Relaxed structures from a DFT study of S substituting for Co at the coincidence interface of B20 CoSi(001) with bcc Ta(110)

They can include metastable forms and reference structures, such as a clean host or a free molecule. Learned potentials proposed many of the starting structures, and made any amorphous part.

A periodic cell (Co71SSi72Ta60), relaxed in r2SCAN with the first 39 atoms held:
204
Lattice="8.7644 0 0 -4.3822 13.1466 0 -0.8282 -0.6811 22.8936" pbc="T T T"
Ta 6.814 1.23 19.333
Ta 3.39 11.872 19.344
Ta 4.036 1.223 19.433
Ta 3.067 3.836 19.439
Ta -1.591 9.248 19.395
Ta 0.177 3.867 19.543
Ta 2.211 6.533 19.49
Ta -0.606 6.578 19.518
Ta 4.35 9.303 19.473
Ta -2.513 11.923 19.539
Ta 1.364 9.167 19.638
Ta 0.454 11.748 19.551
Ta 1.081 1.313 19.651
Ta 6.048 3.891 19.733
Ta 5.11 6.6 19.804
Co 3.717 -0.098 21.542
Co -0.499 -0.012 21.451
Si -1.279 2.252 21.52
Si 2.817 10.682 21.502
Si -1.36 10.786 21.539
Si 2.891 2.192 21.569
Co 3.928 4.419 21.622
Co 3.657 8.494 21.63
Co -0.564 8.584 21.593
Co -0.596 4.449 21.699
Si 6.008 -0.083 21.807
Si -1.608 6.481 21.771
Si 2.978 6.429 21.852
Si -2.849 8.643 21.866
Si 1.578 -0.127 22.225
Co 5.139 2.089 22.169
Si 1.641 4.307 22.166
Co -3.723 10.828 22.197
Co 0.769 2.182 22.435
Si 5.997 4.259 22.443
Co 0.708 6.452 22.447
Si 1.542 8.58 22.363
Co 0.722 10.879 22.38
Co 5.092 6.525 22.614
Co 8.106 1.852 0.708
Co -0.683 10.58 0.746
Si -4.165 12.858 0.735
Co 3.76 1.868 0.765
Co 3.742 10.613 0.788
Si 0.232 12.843 0.823
Si 0.238 4.092 0.909
Si 4.653 4.058 0.857
Co 3.733 6.163 0.941
Si 0.204 8.459 0.903
Co -0.653 6.243 0.954
Si 4.608 8.473 0.977
Si 1.596 1.884 1.619
Si 5.995 1.869 1.55
Si -2.797 10.652 1.577
Si 1.58 10.663 1.634
Co -1.931 12.79 1.645
Co 6.84 4.01 1.745
Si 1.59 6.253 1.712
Co 2.488 12.793 1.685
Co 2.494 4.012 1.753
Si 5.977 6.263 1.78
Co -1.904 8.419 1.814
Co 2.448 8.408 1.76
Co 0.274 0.574 2.934
Co 4.662 0.578 2.948
Si -0.592 2.695 3.027
Si 3.802 2.7 3.043
Co 4.662 4.921 3.049
Co 0.269 9.357 3.01
Co 4.653 9.361 3.031
Si -0.61 11.489 2.995
Si 3.786 11.496 3.011
Co 0.279 4.935 3.053
Si -0.598 7.099 3.121
Si 3.773 7.088 3.105
Si 2.42 0.533 3.812
Si 6.804 0.536 3.817
Co 1.543 2.755 3.906
Co 5.931 2.752 3.914
Si 2.424 4.884 3.899
Si 6.804 4.879 3.908
Si -1.979 9.299 3.881
Si 2.401 9.293 3.868
Co -2.842 11.546 3.874
Co 1.534 11.544 3.879
Co 1.545 7.13 3.953
Co 5.915 7.131 3.969
Co -0.648 1.849 5.186
Co 3.736 1.847 5.186
Co -0.654 6.208 5.233
Co 3.732 6.211 5.234
Si 0.214 8.46 5.239
Si 4.593 8.468 5.245
Co -0.647 10.627 5.154
Co 3.719 10.627 5.157
Si -4.161 12.863 5.201
Si 0.229 12.873 5.201
Si 0.232 4.071 5.279
Si 4.61 4.067 5.285
Si -2.795 10.664 5.996
Si 1.585 10.665 6.022
Si 1.603 1.908 6.056
Si 5.984 1.897 6.06
Co 6.846 4.035 6.15
Si 1.595 6.26 6.091
Si 5.968 6.262 6.108
Co -1.921 8.388 6.1
Co 2.464 8.413 6.094
Co -1.914 12.834 6.051
Co 2.456 12.803 6.07
Co 2.468 4.022 6.157
Co 0.281 0.597 7.334
Co 0.287 9.333 7.331
Co 4.64 9.363 7.332
Si -0.573 11.525 7.343
Co 4.661 0.594 7.366
Co 0.273 4.961 7.428
Co 4.669 4.954 7.432
Si 3.747 11.487 7.414
Si -0.578 2.745 7.47
Si 3.775 2.706 7.519
Si -0.621 7.066 7.505
Si 3.8 7.122 7.481
Co -2.853 11.527 8.142
Si 2.452 0.541 8.221
Si 6.803 0.511 8.221
Si -1.995 9.273 8.166
Si 2.43 9.31 8.191
Co 5.923 2.724 8.31
Si -1.951 4.906 8.315
Si 2.411 4.904 8.302
Co 1.552 7.126 8.285
Co 1.523 11.58 8.296
Co 1.538 2.783 8.359
Co 5.909 7.179 8.372
Co -0.66 10.587 9.371
Si -4.119 12.856 9.533
Co -0.619 1.791 9.559
Co 3.752 6.218 9.613
Si 0.197 8.417 9.626
Co 3.718 10.623 9.588
Co 3.761 1.786 9.725
Si 4.602 4.017 9.757
Co -0.635 6.171 9.778
Si 0.296 12.773 10.034
Si 0.259 4.049 10.084
Si 4.628 8.442 10.139
Si -2.729 10.602 10.178
Co 2.371 8.491 10.329
Si 1.343 10.469 10.288
Co -1.968 12.655 10.266
Si 1.549 1.732 10.416
Si 6.097 1.713 10.41
Co 6.737 3.963 10.439
Co 2.51 4.025 10.526
Si 5.909 6.23 10.464
Si 1.681 6.326 10.462
Co -1.862 8.525 10.455
S 3.369 11.736 11.419
Ta -0.709 10.493 12.195
Ta 0.39 0.245 12.335
Ta 0.26 7.779 12.341
Ta 3.159 0.156 12.436
Ta -0.8 2.634 12.392
Ta 4.173 5.214 12.354
Ta 5.952 0.026 12.451
Ta 5.04 2.724 12.507
Ta 3.227 7.681 12.494
Ta -3.655 10.323 12.477
Ta -1.631 5.203 12.566
Ta 1.157 5.191 12.648
Ta -2.656 7.751 12.634
Ta 2.182 2.732 12.665
Ta 2.111 10.152 12.678
Ta -2.447 11.82 14.71
Ta 0.47 11.771 14.717
Ta 1.125 1.314 14.838
Ta 4.062 1.308 14.828
Ta 6.946 1.301 14.771
Ta -1.595 9.204 14.797
Ta 4.237 9.15 14.846
Ta 3.415 11.806 14.821
Ta 0.183 3.913 14.918
Ta 6.062 3.918 14.911
Ta 3.175 3.96 14.934
Ta 2.212 6.52 14.935
Ta 5.125 6.513 14.907
Ta -0.698 6.564 14.883
Ta 1.269 9.071 14.921
Ta 2.97 -0.056 17.104
Ta 0.076 -0.014 17.107
Ta 5.866 -0.047 17.065
Ta -0.841 2.59 17.148
Ta -3.454 10.514 17.125
Ta -0.548 10.523 17.098
Ta 2.085 2.567 17.187
Ta 5.028 2.627 17.213
Ta 1.201 5.237 17.203
Ta -2.623 7.843 17.207
Ta 0.314 7.894 17.216
Ta 3.248 7.87 17.216
Ta 2.357 10.48 17.162
Ta -1.708 5.219 17.273
Ta 4.169 5.27 17.278

A periodic cell (Co71SSi72Ta60), relaxed in r2SCAN with the first 39 atoms held:
204
Lattice="8.7644 0 0 -4.3822 13.1466 0 -0.8282 -0.6811 22.8936" pbc="T T T"
Ta 6.814 1.23 19.333
Ta 3.39 11.872 19.344
Ta 4.036 1.223 19.433
Ta 3.067 3.836 19.439
Ta -1.591 9.248 19.395
Ta 0.177 3.867 19.543
Ta 2.211 6.533 19.49
Ta -0.606 6.578 19.518
Ta 4.35 9.303 19.473
Ta -2.513 11.923 19.539
Ta 1.364 9.167 19.638
Ta 0.454 11.748 19.551
Ta 1.081 1.313 19.651
Ta 6.048 3.891 19.733
Ta 5.11 6.6 19.804
Co 3.717 -0.098 21.542
Co -0.499 -0.012 21.451
Si -1.279 2.252 21.52
Si 2.817 10.682 21.502
Si -1.36 10.786 21.539
Si 2.891 2.192 21.569
Co 3.928 4.419 21.622
Co 3.657 8.494 21.63
Co -0.564 8.584 21.593
Co -0.596 4.449 21.699
Si 6.008 -0.083 21.807
Si -1.608 6.481 21.771
Si 2.978 6.429 21.852
Si -2.849 8.643 21.866
Si 1.578 -0.127 22.225
Co 5.139 2.089 22.169
Si 1.641 4.307 22.166
Co -3.723 10.828 22.197
Co 0.769 2.182 22.435
Si 5.997 4.259 22.443
Co 0.708 6.452 22.447
Si 1.542 8.58 22.363
Co 0.722 10.879 22.38
Co 5.092 6.525 22.614
Co 8.108 1.853 0.708
Co -0.681 10.58 0.747
Si -4.162 12.859 0.736
Co 3.763 1.869 0.766
Co 3.745 10.613 0.789
Si 0.235 12.844 0.824
Si 0.241 4.093 0.91
Si 4.656 4.06 0.858
Co 3.736 6.164 0.942
Si 0.207 8.46 0.904
Co -0.65 6.244 0.954
Si 4.611 8.475 0.977
Si 1.599 1.886 1.619
Si 5.998 1.871 1.551
Si -2.794 10.654 1.577
Si 1.584 10.664 1.634
Co -1.928 12.792 1.645
Co 6.845 4.011 1.746
Si 1.594 6.255 1.712
Co 2.491 12.794 1.688
Co 2.497 4.013 1.755
Si 5.981 6.265 1.781
Co -1.9 8.419 1.816
Co 2.452 8.41 1.762
Co 0.278 0.577 2.934
Co 4.666 0.58 2.949
Si -0.587 2.696 3.031
Si 3.806 2.702 3.043
Co 0.277 9.359 3.012
Co 4.661 9.363 3.033
Si -0.607 11.49 2.996
Si 3.792 11.498 3.013
Co 0.285 4.936 3.054
Co 4.667 4.923 3.05
Si -0.589 7.101 3.123
Si 3.781 7.09 3.106
Si 2.424 0.534 3.81
Si 6.809 0.539 3.819
Co 1.548 2.756 3.91
Co 5.937 2.754 3.913
Si 2.43 4.887 3.901
Si 6.813 4.881 3.91
Si -1.97 9.3 3.882
Si 2.411 9.295 3.871
Co -2.836 11.547 3.874
Co 1.538 11.544 3.88
Co 1.554 7.134 3.955
Co 5.924 7.133 3.97
Co 3.734 1.849 5.186
Co -0.638 1.852 5.194
Co -0.64 6.213 5.234
Co 3.742 6.214 5.236
Si 0.228 8.463 5.244
Co -0.643 10.628 5.158
Co 3.738 10.626 5.159
Si -4.154 12.869 5.201
Si 0.232 12.873 5.202
Si 0.239 4.074 5.283
Si 4.618 4.069 5.284
Si 4.609 8.47 5.252
Si -2.786 10.668 6.002
Si 1.596 10.67 6.014
Co -1.918 12.83 6.049
Si 1.605 1.911 6.067
Si 5.985 1.9 6.056
Si 1.604 6.268 6.098
Si 5.988 6.26 6.107
Co -1.904 8.39 6.099
Co 2.48 8.415 6.104
Co 2.472 12.818 6.059
Co 2.471 4.03 6.155
Co 6.858 4.033 6.153
Co 0.302 9.334 7.335
Co 0.286 0.592 7.356
Co 4.645 0.596 7.354
Co 0.287 4.965 7.429
Co 4.682 4.956 7.425
Co 4.685 9.366 7.356
Si -0.585 11.524 7.357
Si 3.772 11.486 7.401
Si -0.572 2.745 7.488
Si 3.772 2.719 7.505
Si -0.593 7.069 7.524
Si 3.818 7.119 7.469
Si 2.448 0.538 8.22
Si 6.793 0.521 8.207
Si -1.938 9.266 8.16
Si 2.448 9.318 8.197
Co -2.826 11.584 8.196
Co 1.532 11.56 8.205
Co 5.916 2.729 8.305
Si -1.923 4.904 8.324
Si 2.413 4.91 8.306
Co 1.571 7.151 8.313
Co 1.54 2.782 8.379
Co 5.946 7.16 8.355
Co -0.639 10.605 9.402
Co -0.631 1.805 9.581
Co 3.776 6.236 9.602
Co 3.771 10.575 9.57
Si -4.133 12.803 9.568
Co 3.69 1.753 9.694
Si 4.604 4.033 9.732
Si 0.25 8.465 9.68
Co -0.594 6.162 9.835
Si 0.163 12.76 9.944
Si 4.656 8.416 9.97
Si -2.722 10.561 10.139
Si 0.26 4.01 10.201
Si 1.443 10.623 10.243
Co 2.518 12.681 10.327
Si 1.488 1.716 10.442
Si 6.027 1.714 10.393
Co 6.724 3.944 10.442
Si 5.931 6.204 10.448
Co -1.839 8.498 10.44
Co 2.416 8.558 10.383
Co 2.529 4.05 10.507
Si 1.726 6.352 10.478
Ta -0.009 0.02 12.237
Ta 3.263 0.461 12.217
Ta -0.508 10.445 12.173
Ta 4.142 5.231 12.34
Ta -3.839 9.967 12.335
Ta -0.824 2.616 12.426
Ta 0.312 7.793 12.378
S -2.471 11.797 12.35
Ta 5.918 0.055 12.485
Ta 4.995 2.767 12.487
Ta 3.183 7.699 12.532
Ta 2.308 10.465 12.539
Ta 2.078 2.773 12.64
Ta -1.642 5.171 12.579
Ta -2.597 7.679 12.626
Ta 1.142 5.228 12.654
Ta -2.466 11.783 14.749
Ta 1.077 1.293 14.797
Ta 4.031 1.325 14.836
Ta 6.934 1.316 14.813
Ta 1.307 9.143 14.813
Ta -1.573 9.158 14.81
Ta 0.464 11.786 14.754
Ta 3.378 11.79 14.78
Ta 0.17 3.91 14.93
Ta 6.038 3.922 14.928
Ta 3.152 3.956 14.927
Ta 5.126 6.5 14.916
Ta -0.699 6.55 14.913
Ta 4.231 9.121 14.884
Ta 2.201 6.546 14.953
Ta 0.073 -0.02 17.096
Ta 2.961 -0.045 17.115
Ta 5.847 -0.044 17.073
Ta -3.456 10.5 17.138
Ta -0.555 10.516 17.096
Ta 2.351 10.474 17.143
Ta -0.842 2.582 17.157
Ta 2.069 2.566 17.178
Ta 5.014 2.625 17.219
Ta 1.196 5.245 17.216
Ta -2.615 7.834 17.208
Ta 0.319 7.904 17.206
Ta 3.243 7.873 17.226
Ta -1.717 5.206 17.288
Ta 4.16 5.274 17.28

A periodic cell (Co71SSi72Ta60), relaxed in r2SCAN with the first 39 atoms held:
204
Lattice="8.7644 0 0 -4.3822 13.1466 0 -0.8282 -0.6811 22.8936" pbc="T T T"
Ta 6.814 1.23 19.333
Ta 3.39 11.872 19.344
Ta 4.036 1.223 19.433
Ta 3.067 3.836 19.439
Ta -1.591 9.248 19.395
Ta 0.177 3.867 19.543
Ta 2.211 6.533 19.49
Ta -0.606 6.578 19.518
Ta 4.35 9.303 19.473
Ta -2.513 11.923 19.539
Ta 1.364 9.167 19.638
Ta 0.454 11.748 19.551
Ta 1.081 1.313 19.651
Ta 6.048 3.891 19.733
Ta 5.11 6.6 19.804
Co 3.717 -0.098 21.542
Co -0.499 -0.012 21.451
Si -1.279 2.252 21.52
Si 2.817 10.682 21.502
Si -1.36 10.786 21.539
Si 2.891 2.192 21.569
Co 3.928 4.419 21.622
Co 3.657 8.494 21.63
Co -0.564 8.584 21.593
Co -0.596 4.449 21.699
Si 6.008 -0.083 21.807
Si -1.608 6.481 21.771
Si 2.978 6.429 21.852
Si -2.849 8.643 21.866
Si 1.578 -0.127 22.225
Co 5.139 2.089 22.169
Si 1.641 4.307 22.166
Co -3.723 10.828 22.197
Co 0.769 2.182 22.435
Si 5.997 4.259 22.443
Co 0.708 6.452 22.447
Si 1.542 8.58 22.363
Co 0.722 10.879 22.38
Co 5.092 6.525 22.614
Co 8.098 1.882 0.709
Co -0.692 10.606 0.748
Si -4.171 12.883 0.731
Co 3.751 1.895 0.765
Co 3.734 10.636 0.79
Si 0.226 12.868 0.82
Si 0.234 4.124 0.907
Si 4.645 4.092 0.855
Co 3.72 6.199 0.947
Si 0.197 8.487 0.904
Co -0.665 6.275 0.956
Si 4.604 8.5 0.977
Si 5.984 1.915 1.545
Si 1.589 1.927 1.617
Si -2.807 10.695 1.58
Si 1.573 10.703 1.636
Co -1.942 12.833 1.645
Co 2.478 4.066 1.745
Co 6.829 4.065 1.748
Si 1.578 6.308 1.718
Co 2.476 12.837 1.677
Si 5.968 6.318 1.788
Co -1.917 8.471 1.815
Co 2.435 8.46 1.765
Co 0.255 0.633 2.923
Co 4.641 0.638 2.938
Si -0.608 2.758 3.014
Si 3.782 2.764 3.027
Co 0.256 5.006 3.045
Co 4.639 4.991 3.041
Co 0.252 9.421 3.012
Co 4.638 9.424 3.032
Si -0.627 11.546 2.996
Si 3.771 11.555 3.01
Si -0.61 7.174 3.125
Si 3.761 7.163 3.107
Si 2.399 0.606 3.801
Si 6.782 0.61 3.802
Co 1.519 2.843 3.888
Co 5.905 2.839 3.893
Si 2.404 4.981 3.886
Si 6.787 4.976 3.9
Si -1.994 9.382 3.889
Si 2.387 9.375 3.876
Co -2.859 11.62 3.874
Co 1.514 11.616 3.875
Co 1.523 7.229 3.96
Co 5.898 7.232 3.972
Co -0.677 1.95 5.165
Co 3.696 1.948 5.171
Co -0.679 6.331 5.245
Co 3.698 6.332 5.238
Co -0.672 10.718 5.169
Co 3.707 10.719 5.166
Si -4.185 12.952 5.183
Si 0.199 12.96 5.185
Si 0.202 4.193 5.261
Si 4.578 4.181 5.258
Si 0.194 8.568 5.274
Si 4.58 8.577 5.271
Si 1.559 2.027 6.026
Si 5.943 2.015 6.02
Si -2.814 10.779 6.025
Si 1.562 10.769 6.027
Co -1.945 12.936 6.049
Co 2.437 12.907 6.039
Co 2.418 4.163 6.127
Co 6.807 4.175 6.12
Si 1.565 6.404 6.109
Si 5.957 6.411 6.116
Co 2.436 8.55 6.127
Co -1.942 8.534 6.153
Co 0.241 0.712 7.302
Co 4.587 0.725 7.324
Si -0.624 2.884 7.389
Co 0.226 5.108 7.424
Co 4.621 5.117 7.379
Co 0.254 9.481 7.383
Co 4.636 9.502 7.378
Si -0.626 11.63 7.371
Si 3.738 11.592 7.43
Si 3.71 2.865 7.454
Si 3.782 7.291 7.481
Si -0.647 7.23 7.55
Si 6.739 0.667 8.116
Si 2.394 0.741 8.161
Co 5.843 2.885 8.234
Co -2.853 11.686 8.208
Co 1.502 11.694 8.217
Co 1.467 2.974 8.336
Si -1.972 5.044 8.305
Si 2.363 5.078 8.279
Co 1.508 7.306 8.321
Si -2.016 9.45 8.277
Si 2.415 9.472 8.262
Co 5.895 7.335 8.386
Co -0.746 1.962 9.421
Si 0.194 -0.191 9.511
Co -0.68 10.819 9.5
Si 4.589 4.323 9.564
Co 3.722 6.417 9.585
Si 4.569 -0.119 9.696
Co 3.673 2.098 9.668
Si 0.188 8.63 9.735
Co 3.761 10.729 9.71
Co -0.684 6.332 9.802
Si 0.164 4.173 10.069
Si 4.631 8.647 10.21
Co 6.88 -0.231 10.286
Co 2.372 -0.061 10.299
Si 5.974 1.847 10.329
Si 1.238 1.852 10.337
Co 6.63 4.033 10.415
Co 2.312 8.686 10.423
Si 1.43 10.877 10.353
Si -2.715 10.951 10.404
Si 5.886 6.349 10.462
Si 1.678 6.467 10.455
Co -1.866 8.686 10.533
S 3.154 3.517 11.291
Ta -0.803 2.299 12.24
Ta -0.423 10.168 12.292
Ta -4.259 12.733 12.255
Ta 4.47 5.167 12.404
Ta 5.917 -0.218 12.479
Ta 1.34 4.918 12.459
Ta -1.462 5.043 12.511
Ta 0.429 7.631 12.457
Ta 3.338 7.585 12.479
Ta 2.544 10.223 12.53
Ta -1.318 12.663 12.537
Ta 5.008 2.471 12.587
Ta -3.443 10.11 12.619
Ta 2.058 2.014 12.713
Ta -2.47 7.623 12.669
Ta 6.947 1.156 14.756
Ta 0.274 3.707 14.78
Ta 2.311 6.354 14.835
Ta 1.445 8.967 14.836
Ta 0.527 11.592 14.791
Ta 3.452 11.653 14.773
Ta 1.041 1.031 14.892
Ta 4.034 1.106 14.855
Ta 3.22 3.762 14.915
Ta 6.133 3.785 14.861
Ta -0.576 6.372 14.881
Ta 5.25 6.369 14.923
Ta -1.45 9.004 14.873
Ta 4.326 8.981 14.906
Ta -2.412 11.588 14.858
Ta 0.075 -0.083 17.122
Ta 2.985 -0.132 17.144
Ta 5.87 -0.109 17.079
Ta -0.813 2.531 17.114
Ta 1.247 5.146 17.15
Ta -0.479 10.418 17.13
Ta 2.089 2.498 17.183
Ta 5.037 2.566 17.201
Ta -2.568 7.737 17.233
Ta 0.379 7.795 17.204
Ta 3.29 7.769 17.219
Ta -3.417 10.417 17.157
Ta 2.4 10.395 17.156
Ta -1.664 5.125 17.254
Ta 4.192 5.181 17.251

A periodic cell (Co71SSi72Ta60), relaxed in r2SCAN with the first 39 atoms held:
204
Lattice="8.7644 0 0 -4.3822 13.1466 0 -0.8282 -0.6811 22.8936" pbc="T T T"
Ta 6.814 1.23 19.333
Ta 3.39 11.872 19.344
Ta 4.036 1.223 19.433
Ta 3.067 3.836 19.439
Ta -1.591 9.248 19.395
Ta 0.177 3.867 19.543
Ta 2.211 6.533 19.49
Ta -0.606 6.578 19.518
Ta 4.35 9.303 19.473
Ta -2.513 11.923 19.539
Ta 1.364 9.167 19.638
Ta 0.454 11.748 19.551
Ta 1.081 1.313 19.651
Ta 6.048 3.891 19.733
Ta 5.11 6.6 19.804
Co 3.717 -0.098 21.542
Co -0.499 -0.012 21.451
Si -1.279 2.252 21.52
Si 2.817 10.682 21.502
Si -1.36 10.786 21.539
Si 2.891 2.192 21.569
Co 3.928 4.419 21.622
Co 3.657 8.494 21.63
Co -0.564 8.584 21.593
Co -0.596 4.449 21.699
Si 6.008 -0.083 21.807
Si -1.608 6.481 21.771
Si 2.978 6.429 21.852
Si -2.849 8.643 21.866
Si 1.578 -0.127 22.225
Co 5.139 2.089 22.169
Si 1.641 4.307 22.166
Co -3.723 10.828 22.197
Co 0.769 2.182 22.435
Si 5.997 4.259 22.443
Co 0.708 6.452 22.447
Si 1.542 8.58 22.363
Co 0.722 10.879 22.38
Co 5.092 6.525 22.614
Co 8.103 1.87 0.704
Co -0.687 10.591 0.742
Si -4.168 12.872 0.726
Co 3.756 1.886 0.761
Co 3.74 10.624 0.785
Si 0.23 12.857 0.814
Si 0.237 4.112 0.906
Si 4.65 4.08 0.854
Co 3.728 6.184 0.943
Si 0.201 8.472 0.901
Co -0.659 6.261 0.954
Si 4.606 8.486 0.974
Si 5.991 1.898 1.539
Si 1.595 1.911 1.612
Si -2.802 10.672 1.572
Si 1.579 10.681 1.628
Co -1.936 12.812 1.633
Co 2.486 4.048 1.743
Co 6.835 4.046 1.743
Si 1.585 6.284 1.714
Co 2.484 12.818 1.67
Si 5.973 6.295 1.785
Co -1.909 8.445 1.81
Co 2.443 8.433 1.758
Co 0.266 0.607 2.913
Co 4.654 0.612 2.925
Si -0.599 2.734 3.009
Si 3.795 2.742 3.02
Co 0.266 4.978 3.047
Co 4.65 4.963 3.043
Co 0.265 9.386 3.005
Co 4.648 9.39 3.026
Si -0.618 11.515 2.978
Si 3.783 11.526 2.997
Si -0.604 7.139 3.124
Si 3.769 7.129 3.108
Si 2.41 0.573 3.787
Si 6.796 0.58 3.792
Co 1.529 2.812 3.882
Co 5.92 2.808 3.887
Si 2.416 4.944 3.889
Si 6.795 4.938 3.903
Si -1.988 9.338 3.88
Si 2.402 9.33 3.866
Co -2.847 11.584 3.857
Co 1.529 11.575 3.853
Co 1.536 7.183 3.956
Co 5.909 7.187 3.974
Co 3.714 1.906 5.144
Co -0.657 10.665 5.136
Co 3.731 10.676 5.144
Si 0.218 12.917 5.146
Co -0.66 1.913 5.158
Co -0.674 6.279 5.246
Co 3.718 6.28 5.243
Si -4.165 12.916 5.17
Si 0.218 4.149 5.268
Si 4.593 4.132 5.273
Si 0.205 8.51 5.258
Si 4.592 8.525 5.264
Si 1.578 1.981 6.009
Si 5.968 1.981 6.016
Si -2.802 10.728 6.004
Si 1.587 10.704 5.981
Co -1.921 12.891 6.025
Co 2.458 12.865 6.017
Co 2.444 4.115 6.126
Co 6.817 4.12 6.145
Si 1.578 6.346 6.11
Si 5.96 6.35 6.128
Co -1.93 8.472 6.139
Co 2.456 8.481 6.112
Co 0.258 0.661 7.293
Co 4.624 0.677 7.274
Si -0.605 11.545 7.295
Si -0.607 2.825 7.4
Co 4.643 5.044 7.418
Co 0.235 5.054 7.431
Co 0.279 9.405 7.352
Co 4.655 9.437 7.362
Si 3.781 11.544 7.402
Si 3.722 2.78 7.487
Si 3.79 7.214 7.499
Si -0.642 7.167 7.553
Si 6.773 0.615 8.114
Si 2.444 0.726 8.138
Co 1.572 11.574 8.124
Si 2.454 9.399 8.242
Co -2.829 11.646 8.181
Co 5.842 2.798 8.303
Co 1.512 2.876 8.278
Si -1.98 4.972 8.336
Si 2.384 5.001 8.29
Co 1.526 7.246 8.327
Si -2.014 9.381 8.251
Co 5.897 7.268 8.41
Si 4.634 -0.236 9.373
Co -0.656 10.746 9.41
Si 0.248 -0.218 9.518
Co -0.664 1.917 9.456
Co 3.723 6.347 9.624
Si 4.524 4.143 9.692
Si 0.192 8.582 9.707
Co 3.789 10.686 9.693
Co -0.698 6.277 9.824
Si 0.161 4.143 10.022
Co 2.494 -0.147 10.189
Si 4.632 8.585 10.221
Co 2.473 12.822 10.244
Si 1.376 1.916 10.341
Si 1.412 10.812 10.29
Si 6.131 1.774 10.401
Co 2.433 4.129 10.444
Co 2.319 8.655 10.411
Si -2.683 10.906 10.354
Co 6.63 3.955 10.46
Si 5.857 6.266 10.484
Si 1.658 6.421 10.471
Co -1.866 8.663 10.515
S 3.865 1.155 11.26
Ta 0.105 -0.278 12.22
Ta -0.505 10.3 12.249
Ta 4.175 5.114 12.335
Ta -0.697 2.452 12.352
Ta 0.349 7.732 12.406
Ta 5.893 -0.11 12.502
Ta 3.272 7.65 12.503
Ta 2.49 10.337 12.507
Ta -1.593 5.114 12.554
Ta 1.208 5.08 12.585
Ta -2.577 7.672 12.644
Ta -3.501 10.192 12.578
Ta 2.192 2.523 12.657
Ta 5.14 2.66 12.653
Ta 2.921 -0.351 12.793
Ta 1.092 1.161 14.786
Ta 6.96 1.227 14.788
Ta -1.499 9.06 14.844
Ta 1.384 9.053 14.812
Ta 0.499 11.668 14.789
Ta 3.409 11.728 14.761
Ta 0.229 3.809 14.862
Ta 3.171 3.879 14.892
Ta 6.101 3.877 14.926
Ta 5.157 6.437 14.894
Ta -0.645 6.457 14.883
Ta 2.243 6.467 14.896
Ta 4.269 9.055 14.881
Ta -2.485 11.632 14.918
Ta 4.05 1.217 14.951
Ta 5.866 -0.081 17.092
Ta 0.07 -0.035 17.105
Ta -0.824 2.554 17.139
Ta 2.372 10.43 17.146
Ta -0.502 10.459 17.126
Ta 2.967 -0.094 17.169
Ta 2.083 2.535 17.174
Ta 5.034 2.604 17.226
Ta 1.217 5.202 17.186
Ta -2.597 7.779 17.216
Ta 0.344 7.842 17.201
Ta 3.262 7.821 17.219
Ta -3.447 10.45 17.168
Ta -1.688 5.169 17.271
Ta 4.17 5.236 17.26
